First-principles data

## HfSnGe<sub>2</sub>O<sub>7</sub> [C2]
r2SCAN shifted to the HSE06 gap results
refractive index at 589 nm normal to the ab plane: 2.02
refractive index n<sub>b</sub> at 589 nm: 2.04
index of refraction along a at a wavelength of 589 nm: 2.07

## RbBaMnO<sub>4</sub> [Pnma]
r2SCAN+U shifted to the HSE06 gap results
index of refraction along a at a wavelength of 589 nm: 1.95
refractive index n<sub>b</sub> at 589 nm: 1.96
refractive index for 589 nm light polarised parallel to the c-axis: 1.95

## KNbO<sub>3</sub> [P4mm]
r2SCAN shifted to the HSE06 gap results
ordinary index n<sub>o</sub> at 589 nm (E ⊥ c): 2.30
refractive index for 589 nm light polarised parallel to the c-axis: 2.17
measured: KNbO3 (Amm2): refractive index = 2.17 (single crystal, at 633 nm, along c); KNbO3 (perovskite, Amm2): refractive index = 2.33 (single crystal, at 514 nm, in the basal plane, 298 K)

## Rb2KIrCl6 [P-3m1]
r2SCAN+rVV10 shifted to the HSE06 gap results
ordinary index n<sub>o</sub> at 589 nm (E ⊥ c): 1.71
refractive index for 589 nm light polarised parallel to the c-axis: 1.72

## Fr<sub>2</sub>PbI<sub>2</sub>Cl<sub>2</sub> [I4/mmm]
r2SCAN shifted to the HSE06 gap + SOC results
ordinary index n<sub>o</sub> at 589 nm (E ⊥ c): 2.12
refractive index for 589 nm light polarised parallel to the c-axis: 2.26

## C<sub>16</sub>H<sub>12</sub>N<sub>2</sub>O<sub>2</sub> [P2<sub>1</sub>/c]
r2SCAN+rVV10 shifted to the HSE06 gap results
refractive index n<sub>b</sub> at 589 nm: 1.81
refractive index at 589 nm in a direction 7° from the a axis: 2.02
refractive index at 589 nm for light polarized nearly perpendicular to the ab plane: 2.68

## Nd2TiO5 [Pnma]
r2SCAN shifted to the HSE06 gap results
index of refraction along a at a wavelength of 589 nm: 2.03
refractive index n<sub>b</sub> at 589 nm: 2.02
refractive index for 589 nm light polarised parallel to the c-axis: 2.03

## C<sub>2</sub>H<sub>8</sub>CuMoN<sub>2</sub>O<sub>4</sub> [P2<sub>1</sub>/c]
r2SCAN+rVV10 shifted to the HSE06 gap results
refractive index at 589 nm for light polarized nearly perpendicular to the ab plane: 1.78
refractive index at 589 nm in a direction 8° from the a axis: 1.81
refractive index n<sub>b</sub> at 589 nm: 1.81

## NaGaTeS [I212121]
r2SCAN+rVV10 shifted to the HSE06 gap results
index of refraction along a at a wavelength of 589 nm: 2.54
refractive index n<sub>b</sub> at 589 nm: 2.54
refractive index for 589 nm light polarised parallel to the c-axis: 2.49

## C<sub>11</sub>H<sub>18</sub>N<sub>4</sub>O<sub>2</sub>S<sub>2</sub> [P-1]
r2SCAN+rVV10 shifted to the HSE06 gap results
index of refraction at 36° to the b-axis for a wavelength of 589 nm: 1.70
589 nm refractive index for polarization 37° off the c-axis: 1.84
refractive index at 589 nm in a direction 29° from the a axis: 2.00

## NaPb<sub>2</sub>MoF<sub>8</sub> [P2/m]
r2SCAN+U shifted to the HSE06 gap results
refractive index at 589 nm in a direction 28° from the a axis: 1.74
589 nm refractive index for polarization 34° off the c-axis: 1.76
refractive index n<sub>b</sub> at 589 nm: 1.77

## SmScSe3 [Cmcm]
r2SCAN shifted to the HSE06 gap results
index of refraction along a at a wavelength of 589 nm: 3.35
refractive index n<sub>b</sub> at 589 nm: 3.35
refractive index for 589 nm light polarised parallel to the c-axis: 3.27

## RbCoFeCl<sub>6</sub> [C2]
r2SCAN+U+rVV10 shifted to the HSE06 gap results
refractive index for 589 nm light polarised parallel to the c-axis: 1.84
refractive index n<sub>b</sub> at 589 nm: 1.91
index of refraction along a at a wavelength of 589 nm: 1.91

## Ca<sub>3</sub>Mn<sub>2</sub>O<sub>8</sub> [R-3m]
r2SCAN+U shifted to the HSE06 gap results
ordinary index n<sub>o</sub> at 589 nm (E ⊥ c): 2.13
refractive index for 589 nm light polarised parallel to the c-axis: 2.15

## RbAg<sub>2</sub>F<sub>7</sub> [C2/c]
r2SCAN shifted to the HSE06 gap results
refractive index at 589 nm for light polarized nearly perpendicular to the ab plane: 1.59
refractive index n<sub>b</sub> at 589 nm: 1.88
refractive index at 589 nm in a direction 5° from the a axis: 1.93

## CsSbSe<sub>2</sub> [P2<sub>1</sub>/c]
r2SCAN+rVV10 shifted to the HSE06 gap results
refractive index at 589 nm in a direction 16° from the a axis: 2.62
refractive index n<sub>b</sub> at 589 nm: 3.06
589 nm refractive index for polarization 29° off the c-axis: 3.44